aqueous-phase complex formation equilibrium [Ga(H2O)6]³⁺ + C3H3N2⁻ ⇄ [Ga(C3H4N2)(OH)(H2O)4]²⁺ + H2O, ligand, in any protonation state: imidazole | LC-ωPBE-D3(BJ)/SMD//B3LYP-D4 with no outer waters (remark: the same calculation in ωB97M-V/SMD missed its lab check; the method's mean absolute error on like measurements is 8.8 log units) | decadic logarithm of the complexation constant at 25 °C 29.1
solution-phase equilibrium C2H2N3⁻ + [Cu(H2O)6]²⁺ ⇌ [Cu(C2H2N3)(H2O)4]⁺ + 2 H2O (solvent: water), ligand, in any protonation state: 1,2,3-triazole | ωB97M-V/C-PCM//B3LYP-D4 with no outer waters (remark: the same calculation in ωB97M-V/SMD missed its lab check) | decadic logarithm of the complexation constant at 25 °C 15.4
complexation reaction [ScCl(H2O)7]²⁺ + Cl⁻ → [ScCl2(H2O)5]⁺ + 2 H2O in water | r2SCAN-D4/SMD//B3LYP-D4 with no outer waters (remark: the same calculation in ωB97M-V/SMD missed its lab check; the method's mean absolute error on like measurements is 8.8 log units) | decadic logarithm of the complexation constant at 25 °C 9.1
the aqueous equilibrium [Ga(H2O)6]³⁺ + C6H5N3 ⇌ [Ga(C6H5N3)(H2O)5]³⁺ + H2O, ligand, in any protonation state: benzotriazole | PBE0-D3(BJ)/SMD//B3LYP-D4 with no outer waters (remark: the same calculation in ωB97M-V/SMD missed its lab check; the method's mean absolute error on like measurements is 8.8 log units) | decadic logarithm of the complexation constant at 25 °C 1.6